Computed values

revPBE run on In2GaP3 (P3m1) finished: theoretical VBM–CBM gap = 0.52 eV
DFT (LDA) run on Pt3SSe5, two-dimensional structure (remark: doubtful) finished: ionisation energy = 6.12 eV
MACE-MPA-0 (machine-learned potential) run on In2GaAlO4 (P-3m1) finished: C44 = 35.77 GPa
CHGNet 0.3.0 (machine-learned potential) run on ferroelectric LiTaO3, +0.5% [11-20] uniaxial strain finished: strain energy per atom = 0.132 meV per atom, applied uniaxial stress (σ > 0 for tension) = 0.745 GPa
DFT-PBE run on CdZnSe2 (P3m1), under 6 GPa finished: V/N = 24.0 Å³/atom
DFT-PBEsol run on CrTi3ZrN5 (I4mm), (001) plane strained biaxially by -2.4%, remaining dimensions unchanged finished: theoretical VBM–CBM gap = 0.00 eV
DFT-PBEsol run on Li2TaNbO6 (C2) finished: CBM effective mass = 1.67 m_e
PET-OMat-S (machine-learned potential) run on Ta5VC6 (P-3m1), +3% [11-20] uniaxial strain finished: V/N = 11.0 Å³/atom
GFN1-xTB (tight binding) run on rutile TiO2, +2% [100] uniaxial strain, lateral dimensions fixed finished: theoretical lowest direct band-gap energy E_dir = 1.480 eV; vs lab value: unstrained TiO2 (rutile, P42/mnm): smallest direct gap 3.2 eV
DFT-PBEsol run on TiNb3Al2C2 (P3m1), +2.4% biaxial strain in the (0001) plane, other dimensions held finished: density of electronic states g(E) within roughly 0.2 eV on either side of the Fermi level = 0.429 states/eV per atom, average in-plane normal stress (+ tensile, − compressive) = 8.994 GPa
DFT-PBEsol run on Al2AsP (R3m), +1.5% biaxial strain in the (11-20) plane, other dimensions held finished: strain energy per atom = 5.503 meV per atom, average in-plane normal stress (+ tensile, − compressive) = 2.699 GPa
PBE+D3(BJ) run on Sc2I3Br3 (R3) finished: E_form = -1.78 eV/atom
DFT-PBEsol run on Au5CuSn6 (P-3m1) finished: a-axis length = 4.303 Å, c = 16.30 Å, density = 11.19 g cm⁻³, nearest-neighbor distance averaged over all atoms = 2.746 Å
PBE0@PBE run on MoOS (F-43m) finished: theoretical VBM–CBM gap = 2.67 eV
DFT-PBE run on Tm6Ni2Sb (Immm) finished: a-axis length = 9.106 Å, length of lattice vector b = 9.590 Å, c = 10.06 Å
DFT-PBE run on Fe3AlO6 (R3) finished: harmonic mean of the directional hole effective masses = 1.342 m_e, max. atomic spin moment ms = 3.773 μ_B
DFT-PBE run on GeHfO3 (I4/m), under 0.5 GPa finished: V/N = 16.4 Å³/atom
DFT-PBE run on FeCo2 (I4/mmm) finished: density = 8.600 g cm⁻³, nearest-neighbor distance averaged over all atoms = 2.457 Å, a-axis length = 2.494 Å, c = 10.78 Å, average nearest-neighbor distance at the 12-coordinate Co site = 2.497 Å
PBE+U run on Na2Tl3MnF9 (Pmc21) finished: E_form = -2.50 eV/atom
optB88-vdW run on MoSeTe (P-6m2), ordering with P-6m2 symmetry, 7% of pairs unlike (remark: doubtful: it includes the strain energy of another functional's geometry) finished: E_form = -0.37 eV/atom
DFT-PBEsol run on GeSiO4 (Cmmm), +3% (001) biaxial strain finished: average in-plane normal stress (+ tensile, − compressive) = 10.88 GPa
PBE+D3(BJ) run on ZrPtS4 (P2/m) finished: CBM effective mass = 0.42 m_e
DFT-r2SCAN run on Sr4CrO6 (C2/c) finished: max. atomic spin moment ms = 2.030 μ_B
MACE-MPA-0 (machine-learned potential) run on Li2SbNbO6 (R-3) finished: incompressibility = 132 GPa